Relaxed structures from a DFT study of Sc on Si's site at the C core of the Frank partial of vacancy type in SiC (P63mc)

They can include metastable forms and reference structures, such as a clean host or a free molecule. Learned potentials proposed many of the starting structures, and made any amorphous part.

The defect in the dipole's cell (C360ScSi359, net moment 1 μB), relaxed in r2SCAN:
720
Lattice="15.9459 -19.0004 0.0069 16.0182 19.0004 0.1043 0 0 12.3107" pbc="T T T"
C 15.904 -14.164 0.02
Si 17.701 -13.537 0.045
Si 15.941 -10.964 0.033
C 15.943 -9.072 0.037
Si 12.566 -3.351 0.047
Si 3.533 0.331 0.035
C 3.571 2.267 0.045
C 17.715 -11.621 0.051
Si 21.263 -10.854 0.075
C 21.257 -8.972 0.069
Si 19.477 -8.418 0.06
Si 24.804 -8.027 0.074
C 19.489 -6.533 0.068
Si 15.994 -5.93 0.051
Si 21.243 -5.853 0.076
C 16.046 -4.06 0.074
C 21.26 -3.989 0.09
Si 17.804 -3.432 0.09
C 17.877 -1.56 0.123
C 12.667 -1.517 0.105
Si 16.136 -0.933 0.116
Si 21.359 -0.908 0.14
Si 10.95 -0.839 0.121
C 10.918 0.93 0.138
C 16.107 0.931 0.142
Si 14.361 1.544 0.131
Si 5.378 2.978 0.088
C 8.973 3.026 0.108
C 14.278 3.407 0.118
C 19.482 3.424 0.136
Si 10.699 3.758 0.111
Si 21.238 3.989 0.138
Si 16.017 4.056 0.121
C 5.366 4.925 0.08
C 10.693 5.627 0.1
Si 7.113 5.781 0.087
C 21.267 5.848 0.103
C 16.002 5.931 0.107
Si 12.453 6.383 0.101
Si 17.763 6.573 0.105
C 7.125 7.683 0.079
C 12.471 8.262 0.09
C 17.768 8.467 0.089
Si 10.663 8.692 0.085
Si 15.992 9.082 0.088
C 10.668 10.573 0.072
Sc 8.681 0.91 0.247
Si 19.529 1.554 0.195
C 21.266 0.92 0.285
C 8.054 -3.414 1.326
Si 8.004 -5.288 1.426
C 25.255 0.464 1.359
C 16.765 -16.74 1.547
C 13.226 -14.04 1.532
C 9.728 -11.114 1.522
Si 13.286 -10.832 1.548
C 7.95 -8.412 1.493
Si 11.526 -8.175 1.528
C 11.545 -6.3 1.527
C 6.183 -5.688 1.487
Si 9.871 -3.105 1.542
C 2.644 -2.886 1.49
Si 4.483 -2.287 1.488
Si 24.229 -1.099 1.544
Si 0.755 0.334 1.517
Si 27.178 0.531 1.507
C 18.606 -14.174 1.588
Si 15.023 -13.484 1.555
Si 20.388 -13.466 1.611
C 15.042 -11.569 1.567
C 20.396 -11.549 1.611
Si 18.603 -10.974 1.594
C 18.602 -9.079 1.595
C 13.277 -8.944 1.552
C 23.929 -8.73 1.614
Si 16.834 -8.45 1.581
Si 22.123 -8.286 1.61
C 16.855 -6.563 1.59
C 22.125 -6.421 1.614
Si 18.618 -5.927 1.607
Si 13.357 -5.847 1.561
Si 23.873 -5.699 1.607
C 18.656 -4.056 1.625
C 13.42 -3.997 1.584
C 23.849 -3.881 1.602
Si 15.197 -3.421 1.611
Si 20.403 -3.396 1.634
Si 25.502 -2.969 1.601
C 29.112 -2.93 1.588
C 15.279 -1.555 1.644
Si 13.547 -0.92 1.641
C 4.43 -0.331 1.588
C 30.873 -0.301 1.595
Si 11.759 1.492 1.641
C 6.339 2.386 1.63
C 27.356 2.518 1.59
Si 2.642 2.905 1.572
Si 29.177 3.026 1.617
Si 8.055 3.389 1.641
Si 23.867 3.796 1.582
C 23.925 5.639 1.594
C 13.364 5.84 1.642
C 18.633 5.933 1.648
Si 25.747 5.992 1.614
Si 9.779 6.118 1.636
Si 15.118 6.537 1.643
Si 20.408 6.507 1.64
C 9.798 7.999 1.629
Si 7.983 8.395 1.62
C 15.123 8.425 1.63
C 20.415 8.389 1.622
Si 23.991 8.705 1.608
Si 13.331 8.947 1.626
Si 18.656 9.081 1.625
C 13.325 10.847 1.613
C 18.649 10.981 1.612
Si 11.517 11.306 1.609
Si 22.209 11.403 1.606
Si 16.866 11.639 1.612
C 11.503 13.221 1.599
C 16.854 13.564 1.601
Si 13.225 14.092 1.595
Si 18.655 14.184 1.6
Si 14.972 16.759 1.59
C 20.493 -1.537 1.671
C 10.01 -1.279 1.716
Si 18.734 -0.932 1.667
C 13.527 0.922 1.665
C 18.685 0.931 1.719
Si 16.945 1.564 1.683
C 11.657 3.317 1.652
C 16.884 3.44 1.662
C 22.082 3.36 1.682
Si 13.39 3.984 1.653
Si 18.63 4.057 1.67
C 8.016 5.279 1.652
Si 22.158 1.516 1.865
C 8.804 -0.372 2.049
C 7.473 -0.802 2.117
Si 6.097 0.462 2.105
Si 7.22 -2.612 2.82
Si 24.47 1.274 2.842
Si 8.859 -7.886 3.03
C 8.861 -6.001 2.993
Si 5.331 -4.954 3.028
C 5.368 -3.001 3.006
C 14.029 -16.689 3.052
Si 15.858 -16.088 3.082
C 15.905 -14.164 3.097
Si 17.701 -13.537 3.122
Si 12.375 -13.304 3.07
C 17.715 -11.621 3.128
C 12.384 -11.395 3.083
Si 15.941 -10.964 3.11
Si 10.637 -10.589 3.064
C 15.943 -9.072 3.114
C 21.255 -8.971 3.146
C 10.611 -8.705 3.063
Si 14.187 -8.375 3.095
Si 19.476 -8.417 3.137
C 14.214 -6.499 3.102
C 19.489 -6.533 3.145
C 24.807 -6.158 3.146
Si 15.994 -5.93 3.127
Si 10.69 -5.623 3.064
Si 26.528 -5.261 3.145
C 16.047 -4.06 3.148
C 10.756 -3.77 3.087
Si 12.582 -3.365 3.128
Si 22.996 -3.308 3.139
C 26.497 -3.332 3.139
Si 28.16 -2.33 3.122
C 23.156 -1.412 3.113
C 1.663 -0.313 3.063
C 28.051 -0.269 3.072
Si 3.471 0.321 3.113
Si 29.945 0.358 3.125
C 3.564 2.269 3.116
C 24.687 3.09 3.103
Si 26.534 3.319 3.133
Si 23.067 6.32 3.142
C 23.073 8.191 3.145
C 21.309 10.841 3.148
Si 14.181 11.557 3.15
C 14.155 13.498 3.137
C 19.542 13.511 3.14
Si 15.938 14.192 3.139
C 15.905 16.122 3.131
Si 17.728 16.758 3.139
Si 21.259 -10.853 3.154
Si 24.805 -8.027 3.152
Si 21.243 -5.853 3.154
C 21.26 -3.989 3.167
Si 17.806 -3.433 3.166
C 17.879 -1.561 3.197
C 12.734 -1.537 3.192
Si 11.039 -0.906 3.215
Si 16.137 -0.935 3.187
Si 21.359 -0.908 3.217
C 11.042 0.89 3.233
C 16.11 0.93 3.214
Si 14.368 1.545 3.198
C 8.966 2.858 3.196
Si 5.369 3.016 3.163
C 14.28 3.407 3.193
C 19.481 3.423 3.213
Si 10.731 3.744 3.191
Si 21.238 3.989 3.215
Si 16.019 4.056 3.198
C 5.357 4.942 3.151
C 26.595 5.238 3.153
C 10.681 5.605 3.18
Si 7.105 5.792 3.177
C 21.267 5.848 3.181
C 16.003 5.93 3.185
Si 12.454 6.376 3.179
Si 17.764 6.573 3.183
C 7.121 7.689 3.165
C 12.468 8.256 3.168
C 17.768 8.467 3.167
Si 10.662 8.692 3.164
Si 21.321 8.951 3.157
Si 15.992 9.082 3.166
C 10.668 10.572 3.151
C 15.98 10.986 3.153
Si 19.546 11.589 3.15
Si 9.244 1.004 3.302
Si 19.529 1.554 3.271
C 21.266 0.92 3.362
C 8.048 -3.396 4.422
C 25.254 0.464 4.437
Si 8.006 -5.276 4.514
Si 6.108 0.46 4.498
C 16.764 -16.74 4.625
C 13.226 -14.041 4.61
Si 15.023 -13.485 4.633
C 15.042 -11.569 4.644
C 9.728 -11.115 4.599
Si 13.287 -10.833 4.626
C 13.278 -8.945 4.629
C 7.949 -8.413 4.571
Si 11.528 -8.177 4.606
C 11.55 -6.304 4.605
Si 13.361 -5.853 4.64
C 6.186 -5.685 4.566
Si 9.86 -3.078 4.61
C 2.637 -2.89 4.567
Si 4.471 -2.285 4.568
Si 24.228 -1.099 4.622
Si 0.754 0.335 4.604
Si 27.177 0.531 4.584
C 18.603 -14.174 4.666
Si 20.383 -13.468 4.695
C 20.393 -11.551 4.689
Si 18.601 -10.974 4.672
C 18.602 -9.079 4.672
C 23.93 -8.73 4.692
Si 16.834 -8.45 4.658
Si 22.124 -8.287 4.688
C 16.855 -6.563 4.667
C 22.125 -6.422 4.691
Si 18.618 -5.927 4.684
Si 23.873 -5.699 4.685
C 18.656 -4.056 4.702
C 13.431 -4.005 4.665
C 23.848 -3.88 4.68
Si 15.206 -3.425 4.69
Si 20.404 -3.396 4.711
Si 25.502 -2.969 4.679
C 29.112 -2.93 4.667
C 15.304 -1.56 4.727
C 20.494 -1.537 4.748
Si 13.583 -0.929 4.726
Si 18.734 -0.933 4.743
C 4.376 -0.335 4.657
C 30.872 -0.302 4.676
C 13.568 0.916 4.747
C 6.288 2.426 4.722
C 27.356 2.518 4.667
Si 2.64 2.905 4.653
Si 29.177 3.026 4.694
Si 8.015 3.328 4.73
C 11.668 3.31 4.735
C 16.884 3.439 4.74
Si 23.867 3.795 4.66
Si 13.402 3.986 4.732
Si 18.63 4.056 4.747
C 8.02 5.234 4.713
C 23.925 5.639 4.672
C 13.365 5.839 4.721
C 18.633 5.932 4.726
Si 25.747 5.992 4.691
Si 9.772 6.105 4.716
Si 15.12 6.537 4.721
Si 20.408 6.507 4.717
C 9.796 7.989 4.705
Si 7.983 8.395 4.699
C 15.123 8.425 4.708
C 20.415 8.389 4.7
Si 23.991 8.704 4.685
Si 13.33 8.944 4.704
Si 18.656 9.081 4.704
C 13.324 10.845 4.691
C 18.649 10.981 4.693
Si 11.517 11.306 4.687
Si 22.211 11.405 4.685
Si 16.866 11.639 4.69
C 11.503 13.221 4.677
C 16.852 13.562 4.68
Si 13.225 14.092 4.673
Si 18.653 14.183 4.679
Si 14.971 16.759 4.669
C 10.018 -1.239 4.756
C 18.686 0.93 4.796
Si 11.831 1.494 4.756
Si 16.947 1.562 4.76
C 22.081 3.359 4.759
C 8.789 -0.206 4.862
Si 22.157 1.516 4.942
C 7.438 -0.713 5.113
Si 7.236 -2.491 5.893
Si 24.47 1.274 5.92
C 14.028 -16.69 6.13
Si 12.375 -13.305 6.147
Si 10.637 -10.591 6.141
C 10.612 -8.708 6.14
Si 8.862 -7.89 6.106
C 8.868 -6.008 6.066
Si 10.692 -5.619 6.134
Si 5.345 -4.933 6.103
C 10.76 -3.76 6.149
C 5.384 -2.969 6.081
C 1.682 -0.308 6.147
C 28.049 -0.27 6.15
Si 15.857 -16.088 6.16
C 15.903 -14.164 6.175
Si 17.699 -13.537 6.2
C 17.714 -11.621 6.207
C 12.384 -11.395 6.161
Si 15.941 -10.965 6.188
Si 21.261 -10.857 6.23
C 15.944 -9.072 6.192
C 21.257 -8.974 6.224
Si 14.188 -8.377 6.174
Si 19.477 -8.418 6.215
Si 24.805 -8.026 6.229
C 14.216 -6.502 6.181
C 19.489 -6.533 6.223
C 24.807 -6.157 6.224
Si 15.996 -5.931 6.206
Si 21.243 -5.853 6.231
Si 26.528 -5.26 6.222
C 16.051 -4.062 6.228
C 21.259 -3.989 6.245
Si 12.587 -3.366 6.2
Si 17.808 -3.434 6.245
Si 22.995 -3.308 6.217
C 26.496 -3.332 6.217
Si 28.159 -2.33 6.2
C 23.156 -1.412 6.191
Si 3.514 0.332 6.191
Si 29.942 0.358 6.204
C 3.559 2.271 6.198
Si 5.358 2.993 6.246
C 24.687 3.09 6.18
Si 26.534 3.319 6.211
C 5.353 4.934 6.234
C 26.595 5.238 6.231
Si 7.106 5.771 6.246
Si 23.067 6.32 6.22
C 7.124 7.675 6.235
C 23.073 8.191 6.223
C 12.467 8.254 6.246
C 17.768 8.467 6.245
Si 10.661 8.688 6.241
Si 21.321 8.951 6.235
Si 15.992 9.082 6.244
C 10.668 10.57 6.227
C 21.31 10.841 6.225
C 15.98 10.986 6.232
Si 14.181 11.556 6.227
Si 19.55 11.595 6.228
C 14.155 13.498 6.215
C 19.551 13.521 6.217
Si 15.938 14.194 6.217
C 15.906 16.124 6.21
Si 17.73 16.763 6.217
C 17.886 -1.562 6.278
C 12.741 -1.538 6.259
Si 11.044 -0.906 6.267
Si 16.149 -0.937 6.271
Si 21.357 -0.908 6.295
C 11.05 0.891 6.298
C 16.121 0.928 6.298
Si 9.243 1 6.345
Si 14.385 1.545 6.287
Si 19.528 1.553 6.35
C 8.964 2.847 6.272
C 14.284 3.405 6.274
C 19.481 3.423 6.292
Si 10.725 3.74 6.271
Si 21.238 3.988 6.293
Si 16.023 4.056 6.277
C 10.68 5.6 6.257
C 21.267 5.848 6.259
C 16.004 5.93 6.262
Si 12.453 6.374 6.257
Si 17.765 6.573 6.261
C 21.265 0.919 6.441
C 8.069 -3.425 7.468
C 25.254 0.463 7.515
C 7.951 -8.413 7.648
C 6.189 -5.684 7.641
Si 8.014 -5.288 7.581
C 2.643 -2.882 7.645
Si 4.481 -2.274 7.635
C 16.763 -16.74 7.704
C 18.602 -14.174 7.744
C 13.227 -14.041 7.688
Si 15.023 -13.485 7.711
C 15.042 -11.569 7.723
C 9.729 -11.115 7.677
Si 18.601 -10.973 7.75
Si 13.287 -10.833 7.704
C 13.278 -8.945 7.707
Si 16.834 -8.45 7.737
Si 11.528 -8.177 7.682
C 16.855 -6.563 7.747
C 11.549 -6.303 7.678
Si 13.362 -5.853 7.717
C 13.431 -4.005 7.741
Si 9.872 -3.088 7.677
C 29.112 -2.93 7.744
Si 24.228 -1.099 7.699
C 4.421 -0.318 7.733
Si 0.752 0.335 7.675
Si 27.177 0.531 7.662
C 27.356 2.518 7.745
Si 2.638 2.906 7.73
Si 23.867 3.795 7.737
C 23.925 5.639 7.75
Si 14.971 16.759 7.747
Si 20.381 -13.464 7.769
C 20.392 -11.548 7.767
C 18.601 -9.079 7.75
C 23.93 -8.73 7.767
Si 22.124 -8.287 7.765
C 22.125 -6.422 7.769
Si 18.618 -5.928 7.763
Si 23.873 -5.699 7.763
C 18.656 -4.057 7.782
C 23.848 -3.88 7.758
Si 15.206 -3.425 7.768
Si 20.403 -3.396 7.79
Si 25.502 -2.969 7.757
C 15.303 -1.56 7.804
C 20.494 -1.537 7.828
C 10.045 -1.248 7.805
Si 13.582 -0.93 7.801
Si 18.735 -0.933 7.826
C 30.871 -0.301 7.752
C 8.832 -0.225 7.836
C 13.565 0.915 7.826
Si 11.825 1.49 7.837
Si 16.948 1.562 7.844
C 6.298 2.401 7.786
Si 29.177 3.026 7.772
Si 8.018 3.325 7.805
C 11.666 3.307 7.811
C 16.885 3.439 7.82
C 22.081 3.359 7.837
Si 13.401 3.985 7.811
Si 18.631 4.056 7.826
C 8.019 5.231 7.787
C 13.364 5.837 7.798
C 18.633 5.932 7.803
Si 25.747 5.992 7.769
Si 9.771 6.104 7.793
Si 15.12 6.536 7.799
Si 20.408 6.507 7.795
C 9.796 7.988 7.781
Si 7.983 8.395 7.77
C 15.123 8.424 7.785
C 20.416 8.389 7.777
Si 23.991 8.705 7.763
Si 13.33 8.944 7.782
Si 18.657 9.082 7.781
C 13.324 10.845 7.768
C 18.65 10.984 7.769
Si 11.517 11.306 7.764
Si 22.211 11.406 7.761
Si 16.867 11.64 7.767
C 11.503 13.22 7.754
C 16.855 13.565 7.757
Si 13.224 14.092 7.751
Si 18.657 14.188 7.754
C 18.687 0.93 7.878
C 7.487 -0.768 7.98
Si 22.157 1.515 8.02
Si 6.123 0.47 8.161
Si 7.255 -2.566 8.91
Si 24.47 1.274 8.998
C 8.866 -6.008 9.146
C 5.392 -2.97 9.149
C 14.028 -16.689 9.209
Si 15.858 -16.088 9.239
Si 12.375 -13.305 9.225
C 12.384 -11.395 9.238
Si 10.638 -10.59 9.219
C 10.613 -8.706 9.217
Si 8.861 -7.89 9.185
Si 10.692 -5.625 9.21
Si 5.344 -4.939 9.178
C 10.762 -3.771 9.222
C 1.666 -0.311 9.22
C 28.051 -0.269 9.228
C 15.904 -14.164 9.254
Si 17.7 -13.537 9.28
C 17.715 -11.621 9.285
Si 15.941 -10.964 9.266
Si 21.259 -10.853 9.306
C 15.943 -9.072 9.27
C 21.255 -8.971 9.302
Si 14.187 -8.375 9.252
Si 19.476 -8.417 9.293
Si 24.805 -8.028 9.306
C 14.214 -6.499 9.261
C 19.488 -6.533 9.302
C 24.807 -6.158 9.301
Si 15.994 -5.93 9.285
Si 21.243 -5.853 9.309
Si 26.528 -5.261 9.3
C 16.047 -4.06 9.309
C 21.259 -3.989 9.323
Si 12.587 -3.368 9.278
Si 17.805 -3.433 9.325
Si 22.996 -3.308 9.295
C 26.497 -3.332 9.294
Si 28.16 -2.33 9.278
C 12.741 -1.541 9.335
C 23.156 -1.412 9.269
Si 11.051 -0.912 9.332
Si 3.476 0.325 9.261
Si 29.945 0.358 9.282
C 3.562 2.271 9.277
C 8.961 2.845 9.344
Si 5.365 3.019 9.319
C 24.687 3.09 9.258
Si 26.534 3.319 9.289
Si 10.726 3.739 9.35
C 5.355 4.944 9.307
C 26.595 5.238 9.309
C 10.678 5.602 9.332
Si 7.105 5.791 9.313
C 21.267 5.848 9.337
C 16.003 5.93 9.34
Si 23.067 6.32 9.298
Si 12.452 6.374 9.335
Si 17.764 6.573 9.339
C 7.121 7.689 9.304
C 23.073 8.191 9.301
C 12.468 8.255 9.323
C 17.768 8.467 9.322
Si 10.662 8.691 9.317
Si 21.321 8.951 9.312
Si 15.992 9.082 9.321
C 10.668 10.572 9.304
C 21.31 10.842 9.302
C 15.981 10.987 9.308
Si 14.181 11.557 9.304
Si 19.55 11.595 9.305
C 14.156 13.499 9.292
C 19.551 13.522 9.294
Si 15.939 14.194 9.294
C 15.907 16.123 9.287
Si 17.73 16.76 9.293
C 17.879 -1.561 9.359
Si 16.138 -0.935 9.354
Si 21.358 -0.908 9.374
C 11.036 0.881 9.372
C 16.112 0.93 9.379
Si 9.233 0.981 9.393
Si 14.37 1.545 9.374
Si 19.529 1.554 9.429
C 14.281 3.406 9.352
C 19.481 3.423 9.37
Si 21.238 3.989 9.371
Si 16.02 4.056 9.355
C 21.266 0.92 9.519
C 8.054 -3.401 10.548
Si 6.129 0.445 10.571
C 25.254 0.464 10.592
C 7.949 -8.414 10.726
C 6.186 -5.684 10.719
Si 8.005 -5.28 10.657
C 2.645 -2.886 10.721
Si 4.481 -2.28 10.715
C 8.772 -0.409 10.696
Si 27.177 0.531 10.74
C 16.766 -16.74 10.783
C 18.606 -14.175 10.824
C 13.226 -14.04 10.765
Si 15.023 -13.484 10.789
C 15.042 -11.569 10.8
C 20.396 -11.551 10.846
C 9.729 -11.115 10.755
Si 18.603 -10.974 10.828
Si 13.286 -10.832 10.781
C 18.602 -9.08 10.828
C 13.277 -8.945 10.785
C 23.929 -8.73 10.846
Si 16.834 -8.45 10.814
Si 22.123 -8.286 10.843
Si 11.527 -8.176 10.761
C 16.855 -6.563 10.824
C 22.125 -6.421 10.847
C 11.546 -6.301 10.759
Si 18.618 -5.927 10.841
Si 13.358 -5.849 10.798
Si 23.873 -5.699 10.84
C 13.422 -3.999 10.825
C 23.849 -3.88 10.835
Si 15.198 -3.421 10.849
Si 9.872 -3.115 10.752
Si 25.502 -2.969 10.834
C 29.113 -2.93 10.822
C 10.004 -1.276 10.845
Si 24.229 -1.099 10.777
C 4.399 -0.33 10.805
C 30.875 -0.301 10.832
Si 0.76 0.335 10.76
C 27.356 2.518 10.823
Si 2.643 2.904 10.811
Si 23.867 3.796 10.815
C 8.014 5.274 10.844
C 23.925 5.639 10.827
Si 25.747 5.992 10.847
Si 7.983 8.395 10.848
Si 23.991 8.704 10.84
C 13.324 10.847 10.845
C 18.65 10.984 10.846
Si 11.517 11.306 10.841
Si 22.21 11.405 10.839
Si 16.866 11.64 10.845
C 11.503 13.221 10.832
C 16.855 13.564 10.834
Si 13.225 14.093 10.828
Si 18.657 14.186 10.832
Si 14.973 16.759 10.825
Si 20.389 -13.469 10.853
C 18.656 -4.056 10.86
Si 20.403 -3.396 10.868
C 15.282 -1.556 10.889
C 20.493 -1.537 10.905
Si 13.552 -0.92 10.89
Si 18.733 -0.932 10.903
C 13.531 0.922 10.905
Si 11.765 1.491 10.945
Si 16.945 1.563 10.921
C 6.315 2.412 10.875
Si 29.176 3.026 10.85
C 11.658 3.315 10.889
Si 8.046 3.376 10.889
C 16.884 3.44 10.897
C 22.082 3.359 10.915
Si 13.39 3.983 10.888
Si 18.63 4.057 10.904
C 13.364 5.839 10.876
C 18.633 5.933 10.881
Si 9.775 6.116 10.87
Si 15.118 6.536 10.876
Si 20.408 6.507 10.873
C 9.798 7.998 10.856
C 15.123 8.425 10.862
C 20.415 8.389 10.855
Si 13.331 8.946 10.859
Si 18.656 9.082 10.858
C 18.685 0.931 10.955
Si 22.158 1.516 11.098
C 7.497 -0.729 11.238
Si 7.248 -2.549 12.029
Si 24.47 1.274 12.076
C 8.861 -6.007 12.22
C 5.39 -2.971 12.234
C 14.028 -16.689 12.286
Si 15.858 -16.088 12.316
Si 12.375 -13.304 12.303
C 12.384 -11.395 12.316
Si 10.637 -10.589 12.297
C 10.611 -8.706 12.295
Si 14.187 -8.375 12.33
Si 8.859 -7.889 12.261
C 14.213 -6.499 12.337
Si 10.687 -5.623 12.292
Si 5.343 -4.941 12.258
C 10.747 -3.767 12.31
C 23.157 -1.412 12.346
C 1.695 -0.308 12.303
C 28.05 -0.269 12.305
C 24.687 3.09 12.336
C 24.807 -6.158 12.379
Si 26.528 -5.261 12.377
Si 22.996 -3.308 12.372
C 26.497 -3.332 12.372
Si 28.16 -2.33 12.355
Si 29.943 0.358 12.359
Si 26.534 3.32 12.367
C 26.595 5.239 12.386
Si 23.067 6.321 12.375
C 23.073 8.191 12.379
Si 21.321 8.951 12.39
C 21.31 10.841 12.38
C 15.98 10.987 12.386
Si 14.181 11.557 12.382
Si 19.55 11.593 12.383
C 14.156 13.499 12.37
C 19.55 13.521 12.372
Si 15.94 14.195 12.371
C 15.91 16.125 12.364
Si 17.736 16.764 12.372
